{"formula": "a-InGaO (In:Ga = 1:5)", "case": "O atom (bonded to 1 In and 2 Ga at 1.84 to 2.20 Å), quenched sample no. 5, free of defects", "xc": "HSE06 on r2SCAN geometries", "remark": "such values missed their lab check; a learned potential made the glass", "¹⁷O quadrupole coupling C_Q (eQV_zz/h) [MHz]": 6.52}
{"formula": "diamond-cubic Ge", "sg": "Fd-3m", "case": "Al on Ge's site next to S on Ge's site, at the measured lattice, charge 0, spin 1/2, about C3v symmetry, nucleus: Ge with 4 Ge at 2.45 Å, 7.92 Å from the atom with the most spin, mean of 6 alike", "xc": "DD-PBE0 on HSE06 geometries", "remark": "the cell is far too small for this state; sensitive to the k-mesh; the isotropic part lacks core polarization", "a_iso(⁷³Ge) [MHz]": -12.4, "⁷³Ge anisotropic hf coupling A_aniso (A∥ = A_iso + 2A_aniso) [MHz]": -0.23}
{"formula": "the reaction Ni(CH2CHCH2)2* → Ni(CH2CHCH2)(CH2CCH2)* + H* on Ni-terminated δ-Ni2Si(100) (axes b < a < c) precovered with 6.7 CH3 per nm²", "case": "1.05 nm² cell", "xc": "optB88-vdW//rev-vdW-DF2", "remark": "the same calculation in rev-vdW-DF2 missed its lab check on clean surfaces' barriers; the layer rearranges into a higher form than its reference, and a lower one may exist; it binds differently on the clean surface", "ΔE_TS relative to the clean surface (gas-phase reference for both) [eV]": 2.39}
{"formula": "[Mo(C2O4)(OH)2(H2O)2] in water", "case": "distorted octahedral, triplet, ligand bound by 2 carboxyl O; ligand, in any protonation state: oxalate", "xc": "B3LYP-D4/C-PCM with no outer waters", "max. harmonic vib. freq. [cm⁻¹]": 3815}